[DFT (PBEsol)] GdTaO4(010) [#13], 5.5 Å film: magnetic moment per atom = 1.17 μB per atom
[DFT (PBEsol)] MgCd5S2Se4 [#146], neutral vacancy on the Cd sublattice (next to 4 Se), 24-atom cell (remark: doubtful: the moment doesn't fit the electron count, so bands are partly filled on this k-mesh): net μ_spin per cell = 1.482 μB, maximum local spin moment = 0.230 μB
[PBEsol+D3(BJ)] Ca3N2(100) [#12], 12.1 Å film (remark: doubtful: it includes the strain energy of another functional's geometry): surface energy σ = 1.44 J/m2
[hybrid DFT (HSE06)] CsLi2YBr6 [#1], neutral vacancy on the Br sublattice (site 4 of 6), 30-atom cell, from the pure elements: formation energy E_f = 4.16 eV